Computed values

Task: estimate the r2SCAN+rVV10 result for monoclinic InSbSe (No. 11).
Answer: E_exf 23.2 meV/Å²

Q: What does r2SCAN+rVV10 give for rhombohedral In₃Se₄ (No. 166)?
A: The E_exf is 18.2 meV/Å².

Q: What does r2SCAN+rVV10 give for rhombohedral CdClF (No. 166)?
A: The E_exf is 13.2 meV/Å².

Task: estimate the vdW-DF3-opt2 result for rhombohedral GeInSe (No. 166).
Answer: E_exf 17.7 meV/Å²